{"compound": "a-In–Ga–Zn–O with cation ratio In:Ga:Zn = 1:3:6", "system": "13 non-hydroxyl O atoms (those within 4 Å of the defect) at interstitial H (charge -1; as a hydroxyl; nearest metals Zn at 2.4 Å, Zn at 2.4 Å, Zn at 2.6 Å, Ga at 2.7 Å and Ga at 2.8 Å)", "method": "DFT-r2SCAN", "remark": "not checked against measurements; a learned potential made the glass; metals trap two of the electrons, and in HSE06 such forms are almost never as stable as charge +1; includes a lasting rearrangement of the glass; without the cell's charged background, about 0.2 eV higher per unit of positive charge", "mean initial-state O 1s binding-energy shift (relative to the same atoms without the defect) [eV]": -0.13}
{"compound": "amorphous gallium zinc oxide with an atomic Ga:Zn ratio of 1:1", "system": "10 O atoms (those within 4 Å of the defect) at interstitial H (charge -1; as H on metal; nearest metals Zn at 1.6 Å, Zn at 1.9 Å, Ga at 2.2 Å, Ga at 3.0 Å and Ga at 3.1 Å)", "method": "DFT-r2SCAN", "remark": "not checked against measurements; a learned potential made the glass; usually not the lowest form at this charge; without the cell's charged background, about 0.2 eV higher per unit of positive charge", "mean initial-state O 1s binding-energy shift (relative to the same atoms without the defect) [eV]": -0.19}
{"compound": "amorphous InGaZnO4", "system": "13 non-hydroxyl O atoms (those within 4 Å of the defect) at interstitial H (charge -1; as a hydroxyl; nearest metals Ga at 2.4 Å, In at 2.6 Å, Ga at 2.7 Å, Zn at 2.8 Å and In at 3.3 Å)", "method": "DFT-r2SCAN", "remark": "not checked against measurements; a learned potential made the glass; it may ionize in a larger cell; metals trap two of the electrons, and in HSE06 such forms are almost never as stable as charge +1; without the cell's charged background, about 0.2 eV higher per unit of positive charge", "mean initial-state O 1s binding-energy shift (relative to the same atoms without the defect) [eV]": -0.09}
{"compound": "amorphous In-Ga-Zn oxide (In:Ga:Zn = 5:1:6)", "system": "14 O atoms (those within 4 Å of the defect) at an O vacancy holding two H (charge 0; as two H on metals; the missing O was bonded to 3 In; nearest metals In at 2.0 Å, In at 2.4 Å, In at 2.5 Å, In at 2.6 Å and In at 3.1 Å)", "method": "DFT-r2SCAN", "remark": "not checked against measurements; a learned potential made the glass; includes a lasting rearrangement of the glass", "mean initial-state O 1s binding-energy shift (relative to the same atoms without the defect) [eV]": -0.05}
{"compound": "a-In–Ga–Zn–O with cation ratio In:Ga:Zn = 1:4:1", "system": "14 O atoms (those within 4 Å of the defect) at an O vacancy holding one H (charge +1; as H on metal; the missing O was bonded to 3 Ga; nearest metals Ga at 1.8 Å, Ga at 2.0 Å, Ga at 2.1 Å, Ga at 2.8 Å and Ga at 3.4 Å)", "method": "DFT-r2SCAN", "remark": "not checked against measurements; a learned potential made the glass; without the cell's charged background, about 0.2 eV higher per unit of positive charge", "mean initial-state O 1s binding-energy shift (relative to the same atoms without the defect) [eV]": 0.18}
{"compound": "a-In–Ga–Zn–O with cation ratio In:Ga:Zn = 1:2:1", "system": "12 O atoms (those within 4 Å of the defect) at interstitial H (charge -1; as H on metal; nearest metals Zn at 1.7 Å, Ga at 1.9 Å, Ga at 2.5 Å, Ga at 2.8 Å and Zn at 3.1 Å)", "method": "DFT-r2SCAN", "remark": "not checked against measurements; a learned potential made the glass; usually not the lowest form at this charge; includes a lasting rearrangement of the glass; without the cell's charged background, about 0.2 eV higher per unit of positive charge", "mean initial-state O 1s binding-energy shift (relative to the same atoms without the defect) [eV]": -0.15}
{"compound": "a-In–Ga–Zn–O with cation ratio In:Ga:Zn = 1:1:2", "system": "10 O atoms (those within 4 Å of the defect) at interstitial H (charge -1; as H on metal; nearest metals Ga at 1.6 Å, Zn at 2.1 Å, Zn at 3.0 Å, In at 3.2 Å and Zn at 3.3 Å)", "method": "DFT-r2SCAN", "remark": "not checked against measurements; a learned potential made the glass; usually not the lowest form at this charge; includes a lasting rearrangement of the glass; without the cell's charged background, about 0.2 eV higher per unit of positive charge", "mean initial-state O 1s binding-energy shift (relative to the same atoms without the defect) [eV]": 0.05}
{"compound": "a-In–Ga–Zn–O with cation ratio In:Ga:Zn = 4:1:1", "system": "16 O atoms (those within 4 Å of the defect) at an O vacancy holding two H (charge 0; as two H on metals; the missing O was bonded to 4 In; nearest metals In at 2.2 Å, In at 2.2 Å, In at 2.2 Å, In at 2.3 Å and In at 3.7 Å)", "method": "DFT-r2SCAN", "remark": "not checked against measurements; a learned potential made the glass; includes a lasting rearrangement of the glass", "mean initial-state O 1s binding-energy shift (relative to the same atoms without the defect) [eV]": -0.07}
{"compound": "amorphous gallium zinc oxide with an atomic Ga:Zn ratio of 1:5", "system": "11 O atoms (those within 4 Å of the defect) at an O vacancy (charge 0; the missing O was bonded to 1 Ga and 2 Zn; nearest metals Ga at 1.6 Å, Zn at 1.7 Å, Zn at 2.4 Å, Zn at 2.8 Å and Zn at 2.8 Å)", "method": "DFT-r2SCAN", "remark": "not checked against measurements; a learned potential made the glass", "mean initial-state O 1s binding-energy shift (relative to the same atoms without the defect) [eV]": 0.05}
{"compound": "amorphous In2O3", "system": "15 non-hydroxyl O atoms (those within 4 Å of the defect) at an O vacancy holding two H (charge +2; as one H on metal and a hydroxyl; the missing O was bonded to 4 In; nearest metals In at 2.0 Å, In at 2.1 Å, In at 2.7 Å, In at 2.8 Å and In at 3.8 Å)", "method": "DFT-r2SCAN", "remark": "not checked against measurements; a learned potential made the glass; without the cell's charged background, about 0.2 eV higher per unit of positive charge", "mean initial-state O 1s binding-energy shift (relative to the same atoms without the defect) [eV]": 0.18}
{"compound": "amorphous In-Ga-Zn oxide (In:Ga:Zn = 1:1:4)", "system": "13 O atoms (those within 4 Å of the defect) at an O vacancy (charge 0; the missing O was bonded to 1 In, 1 Ga and 2 Zn; nearest metals Ga at 1.6 Å, Zn at 1.7 Å, In at 2.4 Å, Zn at 2.6 Å and Zn at 3.3 Å)", "method": "DFT-r2SCAN", "remark": "not checked against measurements; a learned potential made the glass", "mean initial-state O 1s binding-energy shift (relative to the same atoms without the defect) [eV]": -0.02}
{"compound": "a-In–Ga–Zn–O with cation ratio In:Ga:Zn = 2:3:1", "system": "14 O atoms (those within 4 Å of the defect) at interstitial H (charge -1; as H on metal; nearest metals Zn at 1.6 Å, Ga at 2.6 Å, Ga at 2.7 Å, Ga at 3.1 Å and Ga at 3.1 Å)", "method": "DFT-r2SCAN", "remark": "not checked against measurements; a learned potential made the glass; usually not the lowest form at this charge; without the cell's charged background, about 0.2 eV higher per unit of positive charge", "mean initial-state O 1s binding-energy shift (relative to the same atoms without the defect) [eV]": -0.19}
{"compound": "amorphous HfO2 film with TiN(001) top and bottom electrodes", "system": "model's 9 O atoms bonded to two Hf and one Ti in the amorphous HfO2 in a stack", "method": "PBEsol on r²SCAN geometries", "remark": "atoms' shifts narrowly missed their lab check; one small model of the interface; the stack has a lower, rebuilt form; the shift's zero is unsure by a few tenths of an eV", "mean initial-state O 1s binding-energy shift (relative to the mean line 3 to 5.5 Å from the metal in the amorphous HfO2) [eV]": -0.25, "lowest initial-state O 1s binding-energy shift (relative to the mean line 3 to 5.5 Å from the metal in the amorphous HfO2) [eV]": -0.55, "highest initial-state O 1s binding-energy shift (relative to the mean line 3 to 5.5 Å from the metal in the amorphous HfO2) [eV]": 0.02}
{"compound": "HfO2 on (001) silicon", "system": "model's 3 O atoms bonded to two Si and one Hf in the amorphous HfO2 in a stack", "method": "PBEsol on HSE06 geometries", "remark": "atoms' shifts narrowly missed their lab check; one small model of the interface", "mean initial-state O 1s binding-energy shift (relative to the mean line inside the amorphous HfO2) [eV]": 1.28, "lowest initial-state O 1s binding-energy shift (relative to the mean line inside the amorphous HfO2) [eV]": 1.05, "highest initial-state O 1s binding-energy shift (relative to the mean line inside the amorphous HfO2) [eV]": 1.63}
{"compound": "amorphous In-Ga-Zn oxide (In:Ga:Zn = 4:2:3)", "system": "14 O atoms (those within 4 Å of the defect) at an O vacancy (charge 0; the missing O was bonded to 2 In and 1 Ga; nearest metals Ga at 1.6 Å, In at 1.8 Å, In at 1.9 Å, In at 3.1 Å and Ga at 3.3 Å)", "method": "DFT-r2SCAN", "remark": "not checked against measurements; a learned potential made the glass", "mean initial-state O 1s binding-energy shift (relative to the same atoms without the defect) [eV]": 0.02}
{"compound": "a-In–Ga–Zn–O with cation ratio In:Ga:Zn = 2:1:1", "system": "19 non-hydroxyl O atoms (those within 4 Å of the defect) at an O vacancy holding two H (charge +2; as one H on metal and a hydroxyl; the missing O was bonded to 1 In, 1 Ga and 1 Zn; nearest metals Ga at 1.8 Å, Zn at 2.1 Å, In at 2.1 Å, Ga at 3.0 Å and Zn at 3.6 Å)", "method": "DFT-r2SCAN", "remark": "not checked against measurements; a learned potential made the glass; includes a lasting rearrangement of the glass; without the cell's charged background, about 0.2 eV higher per unit of positive charge", "mean initial-state O 1s binding-energy shift (relative to the same atoms without the defect) [eV]": 0.11}
{"compound": "amorphous In-Ga-Zn oxide (In:Ga:Zn = 10:1:1)", "system": "13 O atoms (those within 4 Å of the defect) at an O vacancy (charge 0; the missing O was bonded to 4 In; nearest metals In at 1.7 Å, In at 2.3 Å, In at 2.6 Å, In at 2.7 Å and Ga at 3.4 Å)", "method": "DFT-r2SCAN", "remark": "not checked against measurements; a learned potential made the glass; it may ionize in a larger cell", "mean initial-state O 1s binding-energy shift (relative to the same atoms without the defect) [eV]": 0.07}
{"compound": "a-In–Ga–Zn–O with cation ratio In:Ga:Zn = 3:2:1", "system": "10 non-hydroxyl O atoms (those within 4 Å of the defect) at interstitial H (charge -1; as a hydroxyl; nearest metals Zn at 2.5 Å, Ga at 2.5 Å, In at 2.7 Å, In at 2.8 Å and Ga at 3.0 Å)", "method": "DFT-r2SCAN", "remark": "not checked against measurements; a learned potential made the glass; metals trap two of the electrons, and in HSE06 such forms are almost never as stable as charge +1; without the cell's charged background, about 0.2 eV higher per unit of positive charge", "mean initial-state O 1s binding-energy shift (relative to the same atoms without the defect) [eV]": -0.09}
{"compound": "a-In–Ga–Zn–O with cation ratio In:Ga:Zn = 1:3:2", "system": "13 non-hydroxyl O atoms (those within 4 Å of the defect) at interstitial H (charge +1; as a hydroxyl; nearest metals Ga at 2.4 Å, Ga at 2.5 Å, Ga at 2.5 Å, Ga at 2.7 Å and In at 3.2 Å)", "method": "DFT-r2SCAN", "remark": "not checked against measurements; a learned potential made the glass; without the cell's charged background, about 0.2 eV higher per unit of positive charge", "mean initial-state O 1s binding-energy shift (relative to the same atoms without the defect) [eV]": 0.22}
{"compound": "amorphous In-Ga-Zn oxide (In:Ga:Zn = 2:1:2)", "system": "12 O atoms (those within 4 Å of the defect) at an O vacancy holding one H (charge -1; as H on metal; the missing O was bonded to 1 In, 1 Ga and 1 Zn; nearest metals Ga at 1.9 Å, Zn at 1.9 Å, In at 2.2 Å, In at 3.5 Å and Ga at 3.5 Å)", "method": "DFT-r2SCAN", "remark": "not checked against measurements; a learned potential made the glass; it may ionize in a larger cell; metals trap two of the electrons, and in HSE06 such forms are almost never as stable as charge +1; without the cell's charged background, about 0.2 eV higher per unit of positive charge", "mean initial-state O 1s binding-energy shift (relative to the same atoms without the defect) [eV]": 0.04}
{"compound": "a-In–Ga–Zn–O with cation ratio In:Ga:Zn = 2:1:3", "system": "13 O atoms (those within 4 Å of the defect) at an O vacancy (charge 0; the missing O was bonded to 1 In, 1 Ga and 2 Zn; nearest metals Ga at 1.7 Å, In at 1.9 Å, Zn at 2.0 Å, Zn at 2.6 Å and Ga at 2.8 Å)", "method": "DFT-r2SCAN", "remark": "not checked against measurements; a learned potential made the glass; it may ionize in a larger cell", "mean initial-state O 1s binding-energy shift (relative to the same atoms without the defect) [eV]": -0.12}
{"compound": "amorphous indium zinc oxide with an atomic In:Zn ratio of 5:1", "system": "11 O atoms (those within 4 Å of the defect) at an O vacancy holding one H (charge +1; as H on metal; the missing O was bonded to 1 In and 2 Zn; nearest metals In at 1.8 Å, Zn at 2.1 Å, Zn at 2.7 Å, In at 3.6 Å and In at 3.6 Å)", "method": "DFT-r2SCAN", "remark": "not checked against measurements; a learned potential made the glass; without the cell's charged background, about 0.2 eV higher per unit of positive charge", "mean initial-state O 1s binding-energy shift (relative to the same atoms without the defect) [eV]": 0.16}
{"compound": "amorphous indium gallium oxide with an atomic In:Ga ratio of 1:1", "system": "15 O atoms (those within 4 Å of the defect) at an O vacancy holding two H (charge 0; as two H on metals; the missing O was bonded to 1 In and 2 Ga; nearest metals Ga at 1.8 Å, In at 2.1 Å, Ga at 2.9 Å, Ga at 3.0 Å and Ga at 3.3 Å)", "method": "DFT-r2SCAN", "remark": "not checked against measurements; a learned potential made the glass; includes a lasting rearrangement of the glass", "mean initial-state O 1s binding-energy shift (relative to the same atoms without the defect) [eV]": -0.11}
{"compound": "HfO2/SiO2 on Si0.75Ge0.25(001) strained to Si", "system": "model's 3 O atoms bonded to two Hf and one Si in the amorphous SiO2 on the channel's lower face in a stack", "method": "PBEsol on HSE06 geometries", "remark": "atoms' shifts narrowly missed their lab check; one small model of the interface; the alloy is an ordered stand-in; includes this model's interface dipole", "mean initial-state O 1s binding-energy shift (relative to the mean line inside the amorphous SiO2 on the channel's upper face) [eV]": 0.27, "lowest initial-state O 1s binding-energy shift (relative to the mean line inside the amorphous SiO2 on the channel's upper face) [eV]": 0.11, "highest initial-state O 1s binding-energy shift (relative to the mean line inside the amorphous SiO2 on the channel's upper face) [eV]": 0.45}